formula, symmetry, case, theory, minimum principal value of the onsite force-constant tensor Φii of the chromium atom [eV/Å²], on-site force constant of Cr along the intermediate principal axis [eV/Å²], on-site spring constant k_max of chromium in the direction of greatest stiffness [eV/Å²]
3C-SiC, F-43m, "Cr on C's site, charge +1, 3 unpaired electrons, Cr relaxed off the site, like an interstitial beside a vacancy", DFT-PBEsol, 12.4, 27.3, 27.3